{"formula": "Yb₂Au₃Sn₂", "sg": "C2/m", "case": "neutral tin vacancy (13-fold site), 42-atom supercell, referenced to the pure elements", "xc": "PBEsol", "formation energy [eV]": 1.47}
{"formula": "double perovskite SFMO", "sg": "I4/m", "case": "(100) facet, 5.5-Å-thick slab", "xc": "PBEsol+SOC", "remark": "doubtful: it includes the strain energy of another functional's geometry", "surface energy [J/m2]": 0.94}